First-principles data

## orthorhombic SrCs2BrCl3 in Immm, #71
r2SCAN with spin–orbit coupling results
valence spin splitting: 0.00 meV
valence spin splitting coefficient α: 0.00 eV Å
conduction spin splitting: 0.00 meV
conduction spin splitting coefficient α: 0.00 eV Å

## monoclinic PaYS4 in C2/m, #12
r2SCAN with spin–orbit coupling results
valence spin splitting: 0.00 meV
valence spin splitting coefficient α: 0.00 eV Å
conduction spin splitting: 0.00 meV
conduction spin splitting coefficient α: 0.00 eV Å

## C12H11Br2NO4 in P-1
r2SCAN with spin–orbit coupling results
valence spin splitting: 0.00 meV
valence spin splitting coefficient α: 0.00 eV Å
conduction spin splitting: 0.00 meV
conduction spin splitting coefficient α: 0.00 eV Å

## monoclinic CsHSO4
r2SCAN with spin–orbit coupling results
valence spin splitting: 0.00 meV
valence spin splitting coefficient α: 0.00 eV Å
conduction spin splitting: 0.00 meV
conduction spin splitting coefficient α: 0.00 eV Å

## rhombohedral Al3KCs2F12 in R-3m, #166
r2SCAN with spin–orbit coupling results
valence spin splitting: 0.00 meV
valence spin splitting coefficient α: 0.00 eV Å
conduction spin splitting: 0.00 meV
conduction spin splitting coefficient α: 0.00 eV Å

## triclinic C14H13N3O2S in P-1, #2
r2SCAN with spin–orbit coupling results
valence spin splitting: 0.00 meV
valence spin splitting coefficient α: 0.00 eV Å
conduction spin splitting: 0.00 meV
conduction spin splitting coefficient α: 0.00 eV Å

## monoclinic Mg2Cs2Te2Se in C2/m, #12
r2SCAN with spin–orbit coupling results
valence spin splitting: 0.00 meV
valence spin splitting coefficient α: 0.00 eV Å
conduction spin splitting: 0.00 meV
conduction spin splitting coefficient α: 0.00 eV Å

## tetragonal Ta2TiZnBa4O12 in I41/amd, #141
r2SCAN with spin–orbit coupling results
valence spin splitting: 0.00 meV
valence spin splitting coefficient α: 0.00 eV Å
conduction spin splitting: 0.00 meV
conduction spin splitting coefficient α: 0.00 eV Å

## tetragonal Cs4OBr2 in I4/mmm, #139
r2SCAN with spin–orbit coupling results
valence spin splitting: 0.00 meV
valence spin splitting coefficient α: 0.00 eV Å
conduction spin splitting: 0.00 meV
conduction spin splitting coefficient α: 0.00 eV Å

## MoSeS3Cl in P-1
r2SCAN with spin–orbit coupling results
valence spin splitting: 0.00 meV
valence spin splitting coefficient α: 0.00 eV Å
conduction spin splitting: 0.00 meV
conduction spin splitting coefficient α: 0.00 eV Å

## KAs2 in C2/m
r2SCAN with spin–orbit coupling results
valence spin splitting: 0.00 meV
valence spin splitting coefficient α: 0.00 eV Å
conduction spin splitting: 0.00 meV
conduction spin splitting coefficient α: 0.00 eV Å

## monoclinic Zn2MgTeO6 in C2/c, #15
r2SCAN with spin–orbit coupling results
valence spin splitting: 0.00 meV
valence spin splitting coefficient α: 0.00 eV Å
conduction spin splitting: 0.00 meV
conduction spin splitting coefficient α: 0.00 eV Å

## monoclinic SrCF in C2/m, #12
r2SCAN with spin–orbit coupling results
valence spin splitting: 0.00 meV
valence spin splitting coefficient α: 0.00 eV Å
conduction spin splitting: 0.00 meV
conduction spin splitting coefficient α: 0.00 eV Å

## metavariscite (AlPO4·2H2O)
r2SCAN with spin–orbit coupling results
valence spin splitting: 0.00 meV
valence spin splitting coefficient α: 0.00 eV Å
conduction spin splitting: 0.00 meV
conduction spin splitting coefficient α: 0.00 eV Å

## FrRb2Sb in Fm-3m
r2SCAN with spin–orbit coupling results
valence spin splitting: 0.00 meV
valence spin splitting coefficient α: 0.00 eV Å
conduction spin splitting: 0.00 meV
conduction spin splitting coefficient α: 0.00 eV Å

## orthorhombic Cs3BF6 in Cmc21, #36
r2SCAN with spin–orbit coupling results
valence spin splitting: 2 meV
conduction spin splitting: 0.00 meV

## PdPoBr2 in P21/m
r2SCAN with spin–orbit coupling results
valence spin splitting: 0.00 meV
valence spin splitting coefficient α: 0.00 eV Å
conduction spin splitting: 0.00 meV
conduction spin splitting coefficient α: 0.00 eV Å

## NASICON CuTi2P3O12
r2SCAN with spin–orbit coupling results
valence spin splitting: 0.00 meV
valence spin splitting coefficient α: 0.00 eV Å
conduction spin splitting: 0.00 meV
conduction spin splitting coefficient α: 0.00 eV Å

## triclinic C8H14O8 in P-1, #2
r2SCAN with spin–orbit coupling results
valence spin splitting: 0.00 meV
valence spin splitting coefficient α: 0.00 eV Å
conduction spin splitting: 0.00 meV
conduction spin splitting coefficient α: 0.00 eV Å

## monoclinic GaSe in C2/m, #12
r2SCAN with spin–orbit coupling results
valence spin splitting: 0.00 meV
valence spin splitting coefficient α: 0.00 eV Å
conduction spin splitting: 0.00 meV
conduction spin splitting coefficient α: 0.00 eV Å

## rhombohedral CdS in R3m, #160
r2SCAN with spin–orbit coupling results
valence spin splitting: 0.00 meV
conduction spin splitting: 0.00 meV

## cubic AgCs2SbBr6
r2SCAN with spin–orbit coupling results
valence spin splitting: 0.00 meV
valence spin splitting coefficient α: 0.00 eV Å
conduction spin splitting: 0.00 meV
conduction spin splitting coefficient α: 0.00 eV Å

## tetragonal BeRb3F5 in I4/mcm, #140
r2SCAN with spin–orbit coupling results
valence spin splitting: 0.00 meV
valence spin splitting coefficient α: 0.00 eV Å
conduction spin splitting: 0.00 meV
conduction spin splitting coefficient α: 0.00 eV Å

## Fr6BaF8 in Fm-3m
r2SCAN with spin–orbit coupling results
valence spin splitting: 0.00 meV
valence spin splitting coefficient α: 0.00 eV Å
conduction spin splitting: 0.00 meV
conduction spin splitting coefficient α: 0.00 eV Å